Simulation summary

gas-phase reaction SiH3(NSi2H6) → SiH2(NSi2H6) + H, NSi2H6: disilylamido by a collision-limit estimate on r²SCAN-D4//PBE0-D3(BJ) (remark: not checked against measurements) → upper limit of log10 k∞ (k∞ in s⁻¹) at 200 °C -22.5, upper limit of log10 k∞ (k∞ in s⁻¹) at 300 °C -15.5, upper limit of log10 k∞ (k∞ in s⁻¹) at 400 °C -10.6
gas-phase reaction NiCl2(AsH3) → NiCl2 + AsH3 by a collision-limit estimate on ωB97M-V//PBE0-D3(BJ) (remark: not checked against measurements) → upper limit of log10 k∞ (k∞ in s⁻¹) at 200 °C 8.9, upper limit of log10 k∞ (k∞ in s⁻¹) at 300 °C 10.0, upper limit of log10 k∞ (k∞ in s⁻¹) at 400 °C 10.8
gas-phase reaction B(NMe2)(OiPr)2 → B(OiPr)2 + NMe2 by a collision-limit estimate on ωB97M(2)//PBE0-D3(BJ) (remark: not checked against measurements) → upper limit of log10 k∞ (k∞ in s⁻¹) at 200 °C -32.0, upper limit of log10 k∞ (k∞ in s⁻¹) at 300 °C -22.8, upper limit of log10 k∞ (k∞ in s⁻¹) at 400 °C -16.4
gas-phase reaction [LuMe3]2 → 2 LuMe3 by a collision-limit estimate on r²SCAN-D4//PBE0-D3(BJ) (remark: not checked against measurements) → upper limit of log10 k∞ (k∞ in s⁻¹) at 200 °C -6.1, upper limit of log10 k∞ (k∞ in s⁻¹) at 300 °C -1.7, upper limit of log10 k∞ (k∞ in s⁻¹) at 400 °C 1.3
gas-phase reaction Sb(NMe2) → Sb + NMe2 by a collision-limit estimate on CCSD(T)//PBE0-D3(BJ) (remark: not checked against measurements; a ground state's spin is unsure) → upper limit of log10 k∞ (k∞ in s⁻¹) at 200 °C -3.7, upper limit of log10 k∞ (k∞ in s⁻¹) at 300 °C -0.3, upper limit of log10 k∞ (k∞ in s⁻¹) at 400 °C 2.1
gas-phase reaction Ga(CF3)3 → Ga(CF3)2 + CF3 by a collision-limit estimate on ωB97M-V//PBE0-D3(BJ) (remark: not checked against measurements) → upper limit of log10 k∞ (k∞ in s⁻¹) at 200 °C -12.2, upper limit of log10 k∞ (k∞ in s⁻¹) at 300 °C -6.6, upper limit of log10 k∞ (k∞ in s⁻¹) at 400 °C -2.7
gas-phase reaction AsCl2(NiPr2) → AsCl2 + NiPr2 by a collision-limit estimate on r²SCAN-D4//PBE0-D3(BJ) (remark: not checked against measurements) → upper limit of log10 k∞ (k∞ in s⁻¹) at 200 °C -4.4, upper limit of log10 k∞ (k∞ in s⁻¹) at 300 °C -0.1, upper limit of log10 k∞ (k∞ in s⁻¹) at 400 °C 2.9
the gas-phase reaction Ir(iPr-amd)(CO)2 → Ir(iPr-amd)(CO) + CO, iPr-amd: N,N'-diisopropylacetamidinato by a collision-limit estimate on r²SCAN-D4//PBE0-D3(BJ) (remark: not checked against measurements) → upper limit of log10 k∞ (k∞ in s⁻¹) at 200 °C -15.5, upper limit of log10 k∞ (k∞ in s⁻¹) at 300 °C -9.7, upper limit of log10 k∞ (k∞ in s⁻¹) at 400 °C -5.5